First-principles data

1. InGaAlAs3 (Pmm2), neutral Ga vacancy, 24-atom cell, from the pure elements: r²SCAN (remark: doubtful: it includes the strain energy of another functional's geometry) E<sub>f</sub> 3.6 eV
2. orthorhombic NiGe (Pnma, no. 62), (010) face, 6.9 Å thick layer: PBEsol work function φ 4.7 eV
3. HfTiCN (R3m, no. 160): MS2 mean density of states in a window of roughly ±0.4 eV centred on E<sub>F</sub> 0.283 states/eV per atom
4. ordered Ga<sub>0.5</sub>In<sub>1.5</sub>O<sub>3</sub> (R3, no. 146): PBEsol V/N 12 Å³ per atom
5. HfSSe (P3m1), Sb substituting for S (site 3 of 3), 1 in 12: PBE (remark: doubtful) net μ<sub>spin</sub> per cell 0.000 Bohr magnetons, largest atomic spin magnetic moment 0.000 Bohr magnetons
6. beta-WP<sub>2</sub>, (100) face, 9.5 Å thick layer: PW91 (remark: doubtful: it includes the strain energy of another functional's geometry) specific surface energy 2.4 J/m²
7. β-Si<sub>3</sub>N<sub>4</sub>, (0001) face, 5.8 Å thick layer: HSE06 electron affinity (EA) 3.4 eV; vs experiment: Si3N4 (amorphous): electron affinity = 2.1 eV
8. LaB<sub>2</sub>C<sub>2</sub> (P4/mbm, no. 127), P<sub>C</sub> center, 12.5% P substitution: PBEsol cell parameter a 5.506 Å, lattice constant c 3.940 Å, doped-site bond distance d<sub>avg</sub>, averaged over the 3 nearest neighbours 1.862 Å, relative variation of the volume per atom 5.408 %